Simulation summary

Crystal; Symmetry; Case; Theory; Remark; Ionization energy [eV]
ordered Al0.5Ga0.5As; Cm, monoclinic; (010) facet, 4.0-Å-thick slab; HSE06@PBE; -; 6.1
InB2N3; -; neutral vacant N site (Vac_N) in a sheet, 24-atom simulation cell; HSE06@PBE; doubtful; 4.5
zinc-blende BP; F-43m; (110) surface, 14.4 Å film; r2SCAN; -; 5.7
ordered Cd0.5Zn0.5Te; P3m1, trigonal; (11-20) facet, 4.5-Å-thick slab; HSEsol; -; 6.2